formula; symmetry; system; theory; remark; result
cobalt monosilicide; P2₁3, no. 198; unsupported 1.75-nm-thick nanosheet with (100) faces, made, 32 atomic planes, top and bottom Co/Si-terminated and truncated 0.87 Å above the next Co/Si plane, ordered H adatoms on the top face at a coverage of 5.2 nm⁻², 300 K, in-plane transport along the better-conducting <100> axis, site-projected within atomic spheres; r2SCAN; "magnetic here, unlike the bulk, perhaps spuriously; functionals differ widely on its moments"; "share of the ballistic conductance (on the adsorbed H) 0.1 %; share of the ballistic conductance (layer 1 from the top, Co) 4.6 %; share of the ballistic conductance (layer 2 from the top, Si) 0.6 %; share of the ballistic conductance (layer 3 from the top, Si) 1.3 %; share of the ballistic conductance (layer 4 from the top, Co) 8.7 %; share of the ballistic conductance (layer 5 from the top, Co) 6.5 %"
Pt2Si; I4/mmm; free-standing 3.08 nm thick (001) film, 21 atomic layers, both faces Si-terminated, 300 K, current along [010], by projection on atomic spheres; r2SCAN; -; "share of the ballistic conductance (layer 1 from the top, Si) 2.5 %; share of the ballistic conductance (layer 2 from the top, Pt) 8.0 %; share of the ballistic conductance (layer 3 from the top, Si) 0.7 %; share of the ballistic conductance (layer 4 from the top, Pt) 8.8 %; share of the ballistic conductance (layer 5 from the top, Si) 1.0 %; share of the ballistic conductance (layer 6 from the top, Pt) 8.4 %"